Simulation summary

According to DFT (LDA), Vac_O⁰ (next to 2 Al and 1 In) in ordered InGa0.5Al0.5O3 (P1, triclinic) (30-atom supercell, elemental reference states) (remark: doubtful: it includes the strain energy of another functional's geometry) has a formation energy E_f of 3.9 eV. According to DFT-r2SCAN, a sheet of Zr3NbTe8 (R-3m, rhombohedral) (2 monolayers) has a calculated band-gap energy of 0.0 eV. According to MACE-MPA-0 (machine-learned potential), the (11-20) surface of LiNbO2 (R3m) (8.7 Å film) has a γ_surf of 1.5 J/m². According to DFT-r2SCAN, ordered Mg0.25Hg0.75S (P-43m, cubic) has a hole conductivity effective mass (directional harmonic mean) of 0.265 m0. According to DFT-r2SCAN, In_Mn in ScMnF5 (C2/c, monoclinic) (1 in every 4 substituted) has a calculated largest gap near EF of 1.997 eV and a calculated occupied-unoccupied gap of 1.137 eV. At the r2SCAN+rVV10 level, In2ZrI6 (R-3, rhombohedral) shows an a-axis lattice constant of 8.039 angstrom, a c of 19.27 angstrom, a crystallographic density Dx of 4.999 g/cm3, a mean nearest-neighbour distance of 2.983 angstrom and a mean spacing of neighbouring layers of 6.422 angstrom. According to DFT-PBEsol, Ti substituting for Ag in L12 Pt3Ag (Pm-3m) (1 in 8) has a DOS within ~0.4 eV of EF of 0.850 states/eV per atom. At the DFT-PBEsol level, Ni_Ge⁰ (next to 6 Ni and 3 Ta) in TaNiGe (P-62m, hexagonal) (supercell size: 27 atoms) shows a DOS within ~0.4 eV of EF of 0.635 states/eV per atom. At the DFT (LDA) level, a sheet of Ni3GaTe2 (P63/mmc, hexagonal) (layer number N = 1) (remark: doubtful: it includes the strain energy of another functional's geometry) shows a formation enthalpy of -0.2 eV atom⁻¹. According to HSEsol, a neutral Y vacancy (next to 2 Ga, 6 In and 6 Y) in Y6In5Ga (C2/m) (36-atom cell) has a DOS within ~0.4 eV of EF of 0.453 states/eV per atom. According to AM05, the (100) surface of RuCo2Ni2 (C2/m) (3.6 Å film) has a net magnetization of 1.0 Bohr magnetons per atom. At the PBE0 level, cubic WSnO4 shows a calculated largest gap near EF of 5.335 eV and a calculated occupied-unoccupied gap of 5.335 eV. Experimentally, it has an optical gap of 2.91 eV (β, powder, microcubes). According to DFT-r2SCAN, SrCaInN (Cmcm, orthorhombic) has a DOS within ~0.2 eV of EF of 0.297 states/eV per atom. According to DFT-PBEsol, a TaNbN(001) slab (P21/m, monoclinic) (10.8 Å thick film) has a γ_surf of 3.2 J/m². According to DFT-PBEsol, Cu_Ag in RhAgTe4 (P2/m, monoclinic) (1 in every 4 substituted) has a DOS within ~0.4 eV of EF of 0.410 states/eV per atom. At the SevenNet-0+D3(BJ) (machine-learned potential) level, W3S4Te2 (Cm) shows a G_VRH of 14.58 GPa, a Hill Young's modulus EH of 40.12 GPa and a VRH Poisson's ratio of 0.376. At the r2SCAN+rVV10 level, Ba6PtS5 (C2/m, monoclinic) (remark: doubtful) shows a hole conductivity effective mass (directional harmonic mean) of 0.915 m0. According to vdW-DF3-opt1, As_Bi⁰ in SrBiAs (Cmcm, orthorhombic) (supercell size: 30 atoms) (remark: doubtful: the cells may differ in a second way, such as a distortion that only some of them made, so their differences needn't come from the stated change) has a DOS within ~0.4 eV of EF of 0.374 states/eV per atom. According to DFT-PBEsol, a CaLa4Ag5(110) slab (P4/mmm, tetragonal) (10.5 Å thick film) has a work function of 2.9 eV. According to DFT-PBEsol, MnCoB2 (Pmc21, orthorhombic) has a DOS within ~0.4 eV of EF of 0.714 states/eV per atom, a spin polarization P close to the Fermi level of -28.72 % and a largest local spin magnetic moment μ_spin of 1.555 μB. At the AM05 level, NbRuN (P4/nmm, tetragonal) shows a volume of 12 Å^3/atom. According to DFT-HSE06, N substituting for O (site 1 of 3) in K2S2O5 (P21/m) (1 in 20) has a calculated largest gap near EF of 2.421 eV, a calculated occupied-unoccupied gap of 1.918 eV, a net spin magnetisation per cell of 1 μB and a largest local spin magnetic moment μ_spin of 0.129 μB. According to DFT-PBEsol, C_i⁰ in Ti6PtIn (Pm-3, cubic) (32-atom supercell, elemental reference states) has a formation energy E_f of 0.8 eV. At the EAM (force field) level, TaPtAl (F-43m, cubic) shows a single-crystal elastic constant C11 of 57.04 GPa, a single-crystal elastic constant C12 of 98.28 GPa and a single-crystal elastic constant C44 of -52.91 GPa.